Relaxed structures from a DFT study of the reaction O-H* + Ti(OiPr)4 → O-Ti(OiPr)3* + iPrOH (first ligand exchange) on hydroxylated monoclinic ZrO2(-111), with 2.3 terminal OH, 2.3 bridging OH and 2.3 H2O per nm²

They can include metastable forms and reference structures, such as a clean host or a free molecule. Learned potentials proposed many of the starting structures, and made any amorphous part.

A slab (C12H52O88TiZr36), relaxed in r2SCAN+rVV10 with the first 54 atoms held:
189
Lattice="11.9703 0 0 -4.9808 11.1149 0 0 0 30" pbc="T T F"
H 5.86 0.413 6.001
H 0.212 4.119 6
H 6.529 7.819 6
H 2.756 1.686 6.136
H 9.077 5.382 6.142
H 3.428 9.094 6.138
O 3.111 2.58 6.241
H 2.304 3.185 6.204
O -2.541 6.278 6.242
H 8.622 6.88 6.203
O 3.781 9.988 6.242
H 2.974 10.592 6.203
O 6.649 0.411 6.551
O 0.999 4.117 6.552
O 7.317 7.815 6.551
H 7.423 2.475 6.791
H 1.771 6.178 6.793
H -3.879 9.885 6.791
O 7.936 3.178 7.227
O 2.284 6.882 7.227
O -3.366 10.587 7.227
O 10.723 0.509 7.805
O 5.073 4.215 7.805
O -0.578 7.92 7.805
O 4.259 0.51 7.94
O -1.391 4.214 7.941
O 4.928 7.92 7.941
Zr 9.599 2.321 8.351
Zr 3.822 2.596 8.441
Zr 3.948 6.026 8.35
Zr -1.828 6.301 8.441
Zr -1.702 9.731 8.35
Zr 4.492 10.006 8.441
O 8.315 0.715 8.514
O 2.665 4.42 8.515
O -2.986 8.125 8.513
Zr 6.312 0.16 8.611
O 1.773 2 8.566
Zr 0.662 3.865 8.612
O 8.094 5.705 8.568
Zr 6.982 7.569 8.611
O 2.442 9.41 8.565
Zr 0.514 0.441 8.912
Zr 6.833 4.146 8.912
Zr 1.183 7.851 8.912
O 5.869 2.146 9.228
O 0.219 5.851 9.228
O 6.539 9.556 9.228
O -0.573 2.288 9.497
O 5.747 5.994 9.497
O 0.096 9.698 9.497
O 8.567 3.174 9.825
O 2.917 6.88 9.825
O -2.733 10.584 9.825
O 3.782 2.912 10.494
O -1.872 6.602 10.477
O 4.445 10.322 10.501
O 6.689 0.222 10.883
O 1.02 3.899 10.884
O 7.344 7.61 10.875
O 0.89 7.75 11.046
O 0.218 0.349 11.05
O 6.54 4.025 11.054
Zr 5.522 2.042 11.398
Zr -0.127 5.744 11.39
Zr 6.177 9.461 11.405
O 4.237 0.46 11.573
Zr 6.062 6.044 11.649
O 4.913 7.865 11.627
Zr 0.414 9.77 11.644
Zr -0.266 2.357 11.712
O -1.404 4.157 11.663
Zr 2.939 7.259 11.837
Zr -2.715 10.998 11.833
O 9.729 1.738 11.851
Zr 8.599 3.545 11.859
O 4.094 5.423 11.858
O -1.547 9.157 11.879
Zr -2.826 7.571 12.039
Zr 8.477 0.154 12.103
Zr 2.812 3.843 12.079
O 1.768 1.883 12.446
O 8.124 5.549 12.425
O 2.467 9.281 12.427
O 1.658 5.694 12.597
O -3.987 9.436 12.586
O 7.311 2.006 12.672
O 4.534 2.896 13.01
O -1.101 6.662 12.955
O 5.242 10.412 13.007
O 0.49 10.312 13.641
O 6.087 6.437 13.655
O -0.287 2.675 13.77
O 3.284 7.298 13.962
O -2.396 11.063 13.971
O 8.973 3.59 14.092
O 2.457 3.772 14.246
O -3.174 7.493 14.156
O 8.156 0.084 14.271
Zr 7.828 5.486 14.538
Zr 2.177 9.171 14.538
Zr 1.482 1.76 14.601
O 0.873 7.648 14.636
O 6.53 3.927 14.752
Zr 2.04 5.772 14.838
Zr -3.629 9.447 14.804
Zr 7.679 2.069 14.89
O 6.347 8.839 14.882
O 0.262 0.151 15.044
Zr 4.519 3.328 15.028
Zr -1.129 7.09 14.967
O 0.056 5.231 15.107
Zr 5.05 7.272 15.143
Zr 5.197 10.643 15.088
Zr -0.591 11.032 15.138
O 5.775 1.512 15.27
Zr -1.241 3.687 15.351
O 4.088 5.356 15.512
O -1.562 9.169 15.462
O -2.389 5.542 15.616
O 3.921 9.053 15.618
O 3.296 1.688 15.661
O 9.647 1.564 15.863
O 6.733 6.405 16.244
O 1.04 10.025 16.228
O 0.505 2.693 16.257
H 7.269 7.147 16.612
H 1.655 10.589 16.737
O 1.975 6.413 16.824
O -3.871 8.794 16.818
H 0.212 2.145 17.003
O 7.669 2.876 16.989
H -0.075 8.419 17.022
H 7.94 3.801 17.069
O -0.31 7.48 17.119
H 0.597 7.023 17.171
H 6.739 9.611 17.173
O 5.858 10.078 17.181
H 6.076 3.155 17.283
O 5.148 3.53 17.252
H 5.273 4.489 17.303
H -3.058 8.759 17.331
O 10.186 3.612 17.432
H -0.742 5.355 17.521
H 2.595 6.041 17.456
H 5.96 10.902 17.738
O 8.179 0.295 17.789
Ti 9.263 1.862 17.922
H 8.851 5.869 17.944
H 2.447 8.785 18.02
C -1.307 4.729 18.21
O 10.953 1.141 18.461
H -3.656 10.992 18.531
H 1.599 1.623 18.641
H 4.108 9.038 18.562
H 0.668 10.485 18.615
C -2.468 5.538 18.753
C 3.062 9.212 18.813
H 0.46 3.695 18.892
C 2.801 10.702 18.971
C 1.233 0.749 19.185
H 6.124 0.951 19.256
C -0.355 4.291 19.304
H -2.091 6.423 19.27
C 1.343 10.995 19.305
H 8.928 4.937 19.457
C -0.216 0.928 19.619
O 8.733 2.364 19.567
H 6.182 3.068 19.739
H 2.823 8.699 19.75
H 0.075 5.178 19.776
H 6.311 9.933 19.817
H 3.414 11.062 19.805
H 1.879 0.596 20.052
H -0.879 3.715 20.066
H -0.293 1.818 20.253
H 7.112 4.45 20.333
H 1.111 10.643 20.314
C 6.275 10.846 20.416
C 6.804 3.427 20.559
H 5.246 11.003 20.743
C 8.014 2.526 20.766
H 7.653 1.531 21.065
H 6.897 10.702 21.302
H 6.198 3.448 21.467
H 9.289 4.051 21.618
C 8.936 3.046 21.858
H 9.802 2.391 21.972
H 8.405 3.087 22.811

A slab (C12H52O88TiZr36), relaxed in r2SCAN+rVV10 with the first 54 atoms held:
189
Lattice="11.9703 0 0 -4.9808 11.1149 0 0 0 30" pbc="T T F"
H 5.86 0.413 6.001
H 0.212 4.119 6
H 6.529 7.819 6
H 2.756 1.686 6.136
H 9.077 5.382 6.142
H 3.428 9.094 6.138
O 3.111 2.58 6.241
H 2.304 3.185 6.204
O -2.541 6.278 6.242
H 8.622 6.88 6.203
O 3.781 9.988 6.242
H 2.974 10.592 6.203
O 6.649 0.411 6.551
O 0.999 4.117 6.552
O 7.317 7.815 6.551
H 7.423 2.475 6.791
H 1.771 6.178 6.793
H -3.879 9.885 6.791
O 7.936 3.178 7.227
O 2.284 6.882 7.227
O -3.366 10.587 7.227
O 10.723 0.509 7.805
O 5.073 4.215 7.805
O -0.578 7.92 7.805
O 4.259 0.51 7.94
O -1.391 4.214 7.941
O 4.928 7.92 7.941
Zr 9.599 2.321 8.351
Zr 3.822 2.596 8.441
Zr 3.948 6.026 8.35
Zr -1.828 6.301 8.441
Zr -1.702 9.731 8.35
Zr 4.492 10.006 8.441
O 8.315 0.715 8.514
O 2.665 4.42 8.515
O -2.986 8.125 8.513
Zr 6.312 0.16 8.611
O 1.773 2 8.566
Zr 0.662 3.865 8.612
O 8.094 5.705 8.568
Zr 6.982 7.569 8.611
O 2.442 9.41 8.565
Zr 0.514 0.441 8.912
Zr 6.833 4.146 8.912
Zr 1.183 7.851 8.912
O 5.869 2.146 9.228
O 0.219 5.851 9.228
O 6.539 9.556 9.228
O -0.573 2.288 9.497
O 5.747 5.994 9.497
O 0.096 9.698 9.497
O 8.567 3.174 9.825
O 2.917 6.88 9.825
O -2.733 10.584 9.825
O 3.784 2.911 10.498
O -1.872 6.6 10.476
O 4.442 10.321 10.501
O 6.688 0.221 10.883
O 1.022 3.904 10.884
O 7.343 7.607 10.876
O 0.217 0.35 11.049
O 0.891 7.749 11.046
O 6.54 4.024 11.055
Zr 5.525 2.042 11.401
Zr -0.127 5.743 11.389
Zr 6.175 9.461 11.403
O 4.237 0.462 11.577
O 4.915 7.864 11.632
Zr 0.413 9.768 11.642
Zr -0.265 2.359 11.71
O -1.406 4.157 11.658
Zr 6.062 6.042 11.653
Zr 2.94 7.258 11.836
Zr -2.718 11.001 11.83
O 9.73 1.736 11.852
Zr 8.598 3.542 11.862
O 4.093 5.424 11.854
O -1.548 9.157 11.88
Zr -2.828 7.57 12.037
Zr 8.475 0.155 12.105
Zr 2.813 3.843 12.083
O 1.768 1.886 12.442
O 8.119 5.543 12.432
O 2.471 9.279 12.426
O 1.661 5.697 12.601
O -3.99 9.436 12.581
O 7.312 2.005 12.676
O 4.549 2.905 13.02
O -1.103 6.657 12.952
O 5.239 10.413 13.005
O 0.498 10.311 13.633
O 6.073 6.41 13.666
O -0.284 2.689 13.761
O 3.291 7.305 13.967
O -2.406 11.067 13.963
O 8.971 3.583 14.101
O -3.183 7.491 14.146
O 2.459 3.775 14.243
O 8.149 0.076 14.28
Zr 7.827 5.482 14.549
Zr 2.18 9.166 14.534
Zr 1.472 1.772 14.602
O 0.872 7.65 14.612
O 6.553 3.908 14.829
Zr 2.041 5.775 14.837
Zr -3.635 9.442 14.794
Zr 7.697 2.059 14.915
O 6.338 8.83 14.878
O 0.262 0.148 15.03
Zr 4.526 3.322 15.04
Zr -1.13 7.098 14.959
O 0.066 5.244 15.13
Zr 5.205 10.646 15.084
Zr -0.612 11.035 15.108
Zr 5.046 7.267 15.156
O 5.782 1.485 15.282
Zr -1.235 3.693 15.356
O -1.578 9.168 15.437
O 4.089 5.343 15.52
O -2.385 5.552 15.599
O 3.912 9.064 15.647
O 3.295 1.693 15.653
O 9.676 1.546 15.844
O 0.5 2.7 16.243
O 6.731 6.413 16.248
O 0.966 9.98 16.221
H 7.272 7.158 16.608
O 2.023 6.505 16.802
O -3.873 8.771 16.803
H 1.483 10.567 16.784
H 0.189 2.153 16.998
H -0.061 8.446 16.994
O 7.675 2.692 17.08
O -0.3 7.508 17.104
H 7.923 3.622 17.179
H 0.608 7.056 17.153
H 6.737 9.586 17.159
O 5.885 10.1 17.191
H 6.041 3.053 17.335
O 5.145 3.485 17.278
H 5.325 4.433 17.349
H -3.066 8.735 17.326
O 10.16 3.643 17.426
H 2.61 6.078 17.431
H -0.973 5.492 17.496
H 6.096 10.944 17.687
H 2.792 9.559 17.779
Ti 9.407 1.824 17.981
H 8.591 5.735 17.958
O 8.549 0.255 18.244
C -1.443 4.81 18.197
H 1.623 0.032 18.293
O 11.249 1.257 18.276
H 1.913 1.779 18.308
H 5.981 0.167 18.591
C 2.896 10.2 18.663
H 0.444 3.983 18.825
C 9.298 5.502 18.756
C 1.57 0.936 18.909
H -2.375 6.446 19.222
C 1.519 10.554 19.221
C -0.412 4.498 19.263
H 4.687 9.168 19.261
H 0.901 9.657 19.296
C 0.145 1.138 19.407
H 8.811 4.878 19.505
O 9.092 2.491 19.638
H -0.059 5.44 19.691
C 3.707 9.406 19.671
H 2.254 0.815 19.752
H 6.465 2.422 19.826
H 6.772 10.156 19.817
H 3.181 8.475 19.897
H 0.091 2.073 19.972
H -0.839 3.892 20.061
H 1.612 10.995 20.215
C 11.674 0.008 20.32
H 10.64 0.153 20.63
H 3.831 9.962 20.603
C 6.975 2.779 20.721
H 7.027 3.869 20.677
C 8.374 2.188 20.809
H 8.293 1.093 20.886
H -4.647 11.096 21.212
H 6.384 2.499 21.596
H 10.147 2.283 22.04
C 9.143 2.711 22.012
H 9.233 3.798 21.958
H 8.629 2.451 22.94

A slab (C12H52O88TiZr36), relaxed in r2SCAN+rVV10 with the first 54 atoms held:
189
Lattice="11.9703 0 0 -4.9808 11.1149 0 0 0 30" pbc="T T F"
H 5.86 0.413 6.001
H 0.212 4.119 6
H 6.529 7.819 6
H 2.756 1.686 6.136
H 9.077 5.382 6.142
H 3.428 9.094 6.138
O 3.111 2.58 6.241
H 2.304 3.185 6.204
O -2.541 6.278 6.242
H 8.622 6.88 6.203
O 3.781 9.988 6.242
H 2.974 10.592 6.203
O 6.649 0.411 6.551
O 0.999 4.117 6.552
O 7.317 7.815 6.551
H 7.423 2.475 6.791
H 1.771 6.178 6.793
H -3.879 9.885 6.791
O 7.936 3.178 7.227
O 2.284 6.882 7.227
O -3.366 10.587 7.227
O 10.723 0.509 7.805
O 5.073 4.215 7.805
O -0.578 7.92 7.805
O 4.259 0.51 7.94
O -1.391 4.214 7.941
O 4.928 7.92 7.941
Zr 9.599 2.321 8.351
Zr 3.822 2.596 8.441
Zr 3.948 6.026 8.35
Zr -1.828 6.301 8.441
Zr -1.702 9.731 8.35
Zr 4.492 10.006 8.441
O 8.315 0.715 8.514
O 2.665 4.42 8.515
O -2.986 8.125 8.513
Zr 6.312 0.16 8.611
O 1.773 2 8.566
Zr 0.662 3.865 8.612
O 8.094 5.705 8.568
Zr 6.982 7.569 8.611
O 2.442 9.41 8.565
Zr 0.514 0.441 8.912
Zr 6.833 4.146 8.912
Zr 1.183 7.851 8.912
O 5.869 2.146 9.228
O 0.219 5.851 9.228
O 6.539 9.556 9.228
O -0.573 2.288 9.497
O 5.747 5.994 9.497
O 0.096 9.698 9.497
O 8.567 3.174 9.825
O 2.917 6.88 9.825
O -2.733 10.584 9.825
O 3.782 2.913 10.495
O -1.872 6.602 10.477
O 4.445 10.322 10.501
O 6.688 0.223 10.883
O 1.02 3.899 10.884
O 7.344 7.61 10.875
O 0.891 7.749 11.046
O 0.219 0.349 11.05
O 6.54 4.025 11.054
Zr 5.522 2.043 11.398
Zr -0.127 5.744 11.39
Zr 6.178 9.461 11.404
O 4.237 0.46 11.572
Zr 6.062 6.044 11.648
O 4.913 7.865 11.626
Zr 0.414 9.77 11.643
Zr -0.266 2.357 11.714
O -1.403 4.157 11.664
Zr 2.939 7.259 11.837
Zr -2.715 10.998 11.833
O 9.73 1.738 11.852
Zr 8.599 3.545 11.858
O 4.094 5.423 11.858
O -1.547 9.157 11.879
Zr -2.826 7.572 12.039
Zr 8.477 0.154 12.103
Zr 2.812 3.842 12.079
O 1.767 1.883 12.448
O 8.125 5.549 12.425
O 2.468 9.282 12.426
O 1.659 5.693 12.597
O -3.987 9.436 12.585
O 7.311 2.007 12.672
O 4.533 2.895 13.011
O -1.101 6.662 12.955
O 5.242 10.412 13.006
O 0.491 10.314 13.639
O 6.088 6.438 13.654
O -0.288 2.674 13.773
O 3.285 7.298 13.961
O -2.397 11.063 13.972
O 8.973 3.589 14.094
O 2.457 3.771 14.248
O -3.174 7.493 14.157
O 8.158 0.087 14.273
Zr 7.828 5.486 14.536
Zr 2.177 9.171 14.537
Zr 1.481 1.761 14.604
O 0.874 7.648 14.633
O 6.529 3.927 14.749
Zr 2.041 5.772 14.837
Zr -3.629 9.447 14.805
Zr 7.676 2.071 14.891
O 6.347 8.839 14.879
O 0.261 0.151 15.045
Zr 4.517 3.327 15.03
Zr -1.128 7.09 14.966
O 0.058 5.231 15.109
Zr 5.049 7.272 15.142
Zr 5.197 10.643 15.087
Zr -0.591 11.032 15.137
O 5.774 1.513 15.27
Zr -1.242 3.687 15.355
O 4.088 5.358 15.51
O -1.562 9.168 15.461
O -2.387 5.541 15.612
O 3.92 9.053 15.617
O 3.296 1.686 15.664
O 9.646 1.568 15.872
O 6.732 6.403 16.245
O 1.042 10.024 16.224
O 0.505 2.692 16.262
H 7.267 7.145 16.615
H 1.655 10.589 16.733
O 1.978 6.418 16.823
O -3.874 8.801 16.82
H 0.216 2.143 17.008
O 7.665 2.887 16.989
H -0.076 8.418 17.021
H 7.944 3.81 17.061
O -0.309 7.478 17.116
H 0.601 7.025 17.168
H 6.729 9.61 17.169
O 5.847 10.074 17.174
H 6.067 3.168 17.3
O 5.141 3.542 17.253
H 5.265 4.502 17.289
H -3.063 8.771 17.337
O 10.182 3.619 17.436
H -0.676 5.318 17.545
H 2.6 6.051 17.454
H 5.947 10.901 17.733
O 8.146 0.315 17.804
Ti 9.249 1.862 17.918
H 8.918 5.934 17.865
H 2.382 8.807 18.063
C -1.299 4.727 18.217
O 10.938 1.122 18.454
H 4.04 9.074 18.606
H 0.601 10.549 18.562
H -3.612 11.106 18.586
C -2.439 5.602 18.702
H 1.539 1.741 18.791
C 2.993 9.249 18.851
H 0.403 3.644 18.98
C 2.729 10.74 18.983
H 6.066 1.009 19.209
H -2.034 6.487 19.197
C 1.198 0.825 19.275
C 1.264 11.05 19.27
C -0.411 4.265 19.354
H 8.907 5.064 19.413
C -0.279 0.895 19.641
O 8.762 2.392 19.566
H 6.459 9.855 19.73
H 8.295 0.004 19.827
H 6.926 4.296 19.752
H 0.023 5.138 19.847
H 2.753 8.751 19.795
H -0.981 3.701 20.093
H 1.808 0.662 20.166
H -0.449 1.741 20.317
H 6.188 2.8 20.338
H 0.997 10.707 20.273
C 6.26 10.736 20.345
C 6.921 3.574 20.569
H 5.192 10.769 20.56
C 8.301 2.964 20.765
H 9.003 3.765 21.039
H 6.797 10.625 21.289
H 6.605 4.087 21.48
H 7.591 1.135 21.674
C 8.316 1.926 21.877
H 9.306 1.478 21.971
H 8.056 2.393 22.829

A slab (C12H52O88TiZr36), relaxed in r2SCAN+rVV10 with the first 54 atoms held:
189
Lattice="11.9703 0 0 -4.9808 11.1149 0 0 0 30" pbc="T T F"
H 5.86 0.413 6.001
H 0.212 4.119 6
H 6.529 7.819 6
H 2.756 1.686 6.136
H 9.077 5.382 6.142
H 3.428 9.094 6.138
O 3.111 2.58 6.241
H 2.304 3.185 6.204
O -2.541 6.278 6.242
H 8.622 6.88 6.203
O 3.781 9.988 6.242
H 2.974 10.592 6.203
O 6.649 0.411 6.551
O 0.999 4.117 6.552
O 7.317 7.815 6.551
H 7.423 2.475 6.791
H 1.771 6.178 6.792
H -3.879 9.885 6.791
O 7.936 3.178 7.227
O 2.284 6.882 7.227
O -3.366 10.587 7.227
O 10.723 0.509 7.805
O 5.073 4.215 7.805
O -0.578 7.92 7.805
O 4.259 0.51 7.94
O -1.391 4.214 7.941
O 4.928 7.92 7.941
Zr 9.599 2.321 8.351
Zr 3.822 2.596 8.441
Zr 3.948 6.026 8.35
Zr -1.828 6.301 8.441
Zr -1.702 9.731 8.35
Zr 4.492 10.006 8.441
O 8.315 0.715 8.514
O 2.665 4.42 8.515
O -2.986 8.125 8.513
Zr 6.312 0.16 8.612
O 1.773 2 8.566
Zr 0.662 3.864 8.612
O 8.094 5.704 8.568
Zr 6.982 7.569 8.612
O 2.442 9.41 8.565
Zr 0.514 0.441 8.912
Zr 6.834 4.146 8.912
Zr 1.183 7.85 8.912
O 5.869 2.146 9.228
O 0.219 5.851 9.228
O 6.539 9.556 9.228
O -0.573 2.288 9.497
O 5.747 5.994 9.497
O 0.096 9.698 9.497
O 8.567 3.174 9.825
O 2.917 6.88 9.825
O -2.733 10.584 9.825
O 3.77 2.89 10.495
O -1.884 6.584 10.49
O 4.435 10.28 10.491
O 6.672 0.198 10.877
O 1.022 3.903 10.879
O 7.336 7.602 10.889
O 0.218 0.33 11.042
O 0.889 7.738 11.045
O 6.542 4.047 11.054
Zr 5.516 2.047 11.404
Zr -0.13 5.744 11.392
Zr 6.185 9.448 11.394
Zr 0.41 9.749 11.65
O 4.249 0.458 11.658
Zr -0.26 2.342 11.656
O -1.4 4.163 11.672
Zr 6.056 6.054 11.728
O 4.926 7.862 11.7
O 9.728 1.735 11.814
Zr 8.585 3.556 11.839
O 4.086 5.439 11.844
O -1.572 9.142 11.818
Zr -2.711 10.967 11.837
Zr 2.947 7.256 11.852
Zr 8.467 0.156 12.062
Zr 2.825 3.845 12.076
Zr -2.833 7.558 12.063
O 1.783 1.853 12.434
O 2.457 9.257 12.435
O 8.106 5.559 12.458
O 7.307 2.007 12.607
O 1.669 5.702 12.609
O -3.996 9.406 12.61
O 4.581 3.016 12.99
O -1.072 6.728 12.963
O 5.256 10.437 12.968
O -0.275 2.655 13.687
O 0.402 10.08 13.676
O 6.065 6.346 13.793
O 8.893 3.6 14.005
O 3.277 7.312 14.047
O -2.397 11.003 13.979
O 8.104 0.047 14.186
O 2.441 3.714 14.214
O -3.187 7.446 14.214
Zr 1.497 1.738 14.574
Zr 7.814 5.431 14.582
Zr 2.157 9.161 14.564
Zr 2.021 5.697 14.834
Zr -3.644 9.417 14.828
O 5.656 1.443 14.916
Zr 7.657 1.997 14.867
O 0.001 5.155 14.893
O 0.924 7.577 14.925
O 0.261 0.162 14.967
Zr -1.13 7.003 14.992
O 6.317 8.854 14.965
Zr 5.183 10.72 14.995
Zr 4.51 3.291 15.053
O 6.591 3.87 15.074
Zr -0.615 10.978 15.149
Zr -1.278 3.572 15.155
Zr 4.99 7.311 15.341
O 9.709 1.656 15.537
O 4.041 5.307 15.519
O -1.602 9.083 15.542
O 3.914 9.179 15.64
O 3.244 1.659 15.667
O -2.365 5.414 15.654
O 0.398 2.725 16.26
O 1.056 10.115 16.258
O 6.916 6.519 16.393
H 7.446 7.361 16.502
H 0.909 3.464 16.651
H 1.575 10.845 16.66
O 7.303 1.491 16.895
O 1.604 5.304 16.874
O -3.969 8.943 16.903
H 11.38 0.486 17.243
O 5.088 2.994 17.248
H 0.418 6.411 17.232
O -0.336 7.08 17.216
H 0.09 7.95 17.201
O 5.943 10.746 17.244
H 5.918 2.443 17.253
H 2.791 7.595 17.345
H 6.67 10.071 17.282
H 8.098 1.484 17.437
H 8.666 3.765 17.416
H 2.397 5.297 17.417
H -3.126 8.917 17.371
O 4.804 7.26 17.514
H 5.275 3.777 17.814
H 3.79 9.783 17.865
H 10.341 3.492 17.998
H -1.983 5.863 17.971
C 3.558 7.649 18.133
C 9.341 3.856 18.269
Ti 6.456 6.434 18.46
C 9.422 5.308 18.717
C 3.587 9.073 18.658
O 8.138 5.885 18.776
H 3.279 5.652 18.989
H 8.969 3.201 19.059
O 5.582 4.934 19.061
H 2.616 9.307 19.102
C 3.144 6.701 19.25
H 4.353 9.172 19.426
H 6.272 2.394 19.45
H 2.094 6.874 19.497
H -3.103 8.517 19.626
O 6.343 7.689 19.729
H 6.654 9.693 19.768
H -0.863 4.966 20.009
C -1.847 5.439 20.059
H 3.744 6.893 20.14
C 6.365 3.022 20.336
H 4.389 3.862 20.297
C 5.429 4.218 20.29
H -1.707 6.487 20.322
H 7.396 3.367 20.42
C 6.869 8.816 20.396
C -3.601 8.684 20.581
H 9.543 4.952 20.847
H -3.196 9.59 21.036
H 6.137 2.411 21.212
H -3.378 7.836 21.231
C 5.658 5.113 21.495
H 6.685 5.486 21.493
H 4.986 5.969 21.5
H 5.072 9.032 21.583
C 6.151 8.969 21.728
H 6.485 9.876 22.237
H 5.496 4.539 22.41
H 6.366 8.112 22.369

A slab (C9H44O87TiZr36), relaxed in r2SCAN+rVV10 with the first 54 atoms held:
177
Lattice="11.9703 0 0 -4.9808 11.1149 0 0 0 30" pbc="T T F"
H 5.86 0.413 6.001
H 0.212 4.119 6
H 6.529 7.819 6
H 2.756 1.686 6.136
H 9.077 5.382 6.142
H 3.428 9.094 6.138
O 3.111 2.58 6.241
H 2.304 3.185 6.204
O -2.541 6.278 6.242
H 8.622 6.88 6.203
O 3.781 9.988 6.242
H 2.974 10.592 6.203
O 6.649 0.411 6.551
O 0.999 4.117 6.552
O 7.317 7.815 6.551
H 7.423 2.475 6.791
H 1.771 6.178 6.793
H -3.879 9.885 6.791
O 7.936 3.178 7.227
O 2.284 6.882 7.227
O -3.366 10.587 7.227
O 10.723 0.509 7.805
O 5.073 4.215 7.805
O -0.578 7.92 7.805
O 4.259 0.51 7.94
O -1.391 4.214 7.941
O 4.928 7.92 7.941
Zr 9.599 2.321 8.351
Zr 3.822 2.596 8.441
Zr 3.948 6.026 8.35
Zr -1.828 6.301 8.441
Zr -1.702 9.731 8.35
Zr 4.492 10.006 8.441
O 8.315 0.715 8.514
O 2.665 4.42 8.515
O -2.986 8.125 8.513
Zr 6.312 0.16 8.611
O 1.773 2 8.566
Zr 0.662 3.865 8.612
O 8.094 5.705 8.568
Zr 6.982 7.569 8.611
O 2.442 9.41 8.565
Zr 0.514 0.441 8.912
Zr 6.833 4.146 8.912
Zr 1.183 7.851 8.912
O 5.869 2.146 9.228
O 0.219 5.851 9.228
O 6.539 9.556 9.228
O -0.573 2.288 9.497
O 5.747 5.994 9.497
O 0.096 9.698 9.497
O 8.567 3.174 9.825
O 2.917 6.88 9.825
O -2.733 10.584 9.825
O 3.772 2.881 10.49
O -1.884 6.603 10.488
O 4.443 10.31 10.493
O 6.666 0.201 10.883
O 1.026 3.887 10.876
O 7.348 7.612 10.88
O 0.224 0.331 11.048
O 6.545 4.041 11.048
O 0.888 7.751 11.05
Zr 5.521 2.039 11.397
Zr -0.134 5.747 11.393
Zr 6.186 9.455 11.403
O 4.921 7.87 11.648
O 4.245 0.457 11.684
Zr -0.256 2.338 11.656
O -1.399 4.155 11.65
Zr 6.067 6.052 11.655
Zr 0.407 9.764 11.703
O 9.734 1.736 11.83
Zr 8.591 3.555 11.844
O 4.092 5.439 11.832
Zr 2.936 7.263 11.831
O -1.566 9.142 11.848
Zr -2.709 10.951 11.855
Zr 8.467 0.157 12.073
Zr 2.822 3.857 12.06
Zr -2.826 7.556 12.08
O 2.463 9.278 12.428
O 1.795 1.835 12.463
O 8.117 5.567 12.452
O 7.308 1.996 12.614
O 1.664 5.705 12.58
O -3.991 9.412 12.626
O 4.578 3.001 12.978
O -1.093 6.682 12.963
O 5.231 10.424 12.983
O -0.259 2.676 13.687
O 6.085 6.417 13.68
O 0.41 10.099 13.74
O 8.919 3.595 13.996
O 3.281 7.312 13.974
O -2.373 10.976 14.087
O 8.108 0.047 14.248
O 2.462 3.776 14.191
O -3.148 7.472 14.26
Zr 2.166 9.14 14.539
Zr 1.486 1.757 14.584
Zr 7.826 5.457 14.582
Zr 2.02 5.726 14.842
O 0.927 7.556 14.834
Zr 7.683 2.028 14.88
O 6.572 3.907 14.881
O 0.018 5.139 14.926
O 6.327 8.885 14.905
Zr -3.655 9.422 14.908
O 0.245 0.184 14.967
O 5.68 1.483 15.041
Zr 4.521 3.358 15.001
Zr -1.111 6.946 15.027
Zr 5.172 10.712 15.028
Zr 5.045 7.294 15.143
Zr -1.276 3.563 15.166
Zr -0.625 11.096 15.28
O 4.078 5.4 15.531
O 9.726 1.665 15.559
O 3.251 1.807 15.635
O -2.394 5.356 15.693
O -1.498 8.997 15.726
O 3.929 9.089 15.682
O 0.414 2.744 16.268
O 6.715 6.439 16.269
O 1.062 9.933 16.264
H 0.926 3.47 16.672
H 7.22 7.164 16.686
O 1.701 5.427 16.898
O -4.069 9.104 16.913
H 1.538 10.51 16.876
O 7.387 1.967 16.957
O -0.449 7.07 17.103
O 5.255 3.451 17.217
O 5.842 10.645 17.247
H 6.082 2.87 17.268
H 5.588 4.36 17.259
H 0.349 6.51 17.271
H 6.653 10.03 17.251
H 11.183 0.414 17.406
H 2.516 5.405 17.41
O -1.048 10.898 17.407
H 8.187 1.981 17.489
Ti -0.626 8.942 17.611
H -3.35 9.084 17.575
H 1.521 0.815 17.791
H 2.461 8.285 17.78
H 3.79 1.748 17.934
C 3.585 0.781 18.395
H 2.744 10.651 18.525
H -2.737 6.711 18.583
C 2.103 0.699 18.707
O -2.063 8.636 18.696
C 2.146 8.577 18.792
O 0.761 8.87 18.76
H 3.996 9.614 19.194
C 2.924 9.815 19.207
H -3.128 10.862 19.177
H 7.384 8.228 19.324
H 5.513 0.694 19.358
H 1.824 1.511 19.385
H 1.809 6.54 19.427
C -2.559 7.469 19.36
C 4.457 0.63 19.626
C 2.382 7.413 19.741
H -0.612 6.664 19.825
H 3.442 7.147 19.758
C 8.101 7.827 20.041
H -0.698 10.788 20.122
H 2.626 10.125 20.211
H 4.233 1.434 20.33
C -1.529 6.944 20.341
H 7.666 6.941 20.508
H 2.076 7.683 20.754
H -3.696 8.576 20.817
H -1.921 6.068 20.861
H -1.289 7.711 21.082
